Computed values

Calculations on a surface Zn atom (bonded to 4 O; 1.3 Å below the adsorbate-free surface's top heavy atom; one of 2 alike) beside reacted HBr (split into Br (on Zn) and H (on O)) on hydroxylated wurtzite ZnO(0001), with 5.6 bridging OH per nm² (coverage 0.92 per nm²) with r2SCAN on r2SCAN+rVV10 geometries (remark: the slab has an unscreened polarization field; other products may be lower) yield an initial-state Bader charge of Zn (no core hole) of 1.28 e, a Bader atomic charge q(Zn) in the core-hole final state, hole charge counted of 1.85 e and a peak-to-peak variation of the initial-state zinc 2p3/2 shift among like atoms of 0.08 eV.
Calculations on the reaction Zr* + F* + HNMe2(g) → Zr(NMe2)* + HF(g) at a top Zr atom (originally bonded to 6 F) on (100) crystal plane of beta-phase ZrF₄, as a surface (1.54 nm² cell) with RPBE//r2SCAN+rVV10 (remark: not checked against measurements) yield a ligand uptake energy (negative = exothermic) of 1.12 eV.
With PBEsol ΔSCF on r2SCAN geometries, we obtain for sulfur at the oxygen position neighboring arsenic at the silicon position in quartz (silica) [P3₂21] (charge -1, atom: S with 1 Si at 2.08 Å and 1 As at 2.28 Å, part of the defect) (remark: such values missed their lab check, which had only other elements) a ΔE_B(S 2p) relative to S_O (q = 0) of -1.47 eV.
Calculations on attack of F⁻ in water that cleaves the Si–N bond at the Si(NH₂)-NH corner of a Si₄(NH)₆ cage (a model of silicon nitride with the other corners H-capped) (3 further explicit waters, etchant at 1 mol/L, associative path) with ωB97M-V/SMD//B3LYP-D4 (remark: this method missed its lab check; ωB97M-V's Si-N barriers are far below those from measured etch rates) yield a ΔE‡_elec(gas) contribution to ΔG‡ (25 °C) of -74.3 kJ/mol, a continuum solvation component of the Gibbs free energy barrier at 25 °C of 49.6 kJ/mol, a ZPE contribution to ΔG‡ at 25 °C of 16.9 kJ/mol, a thermal enthalpy contribution to ΔG‡ at 25 °C of -5.5 kJ/mol and an entropy term (-TΔS) of the free energy barrier at 25 °C of 68.7 kJ/mol.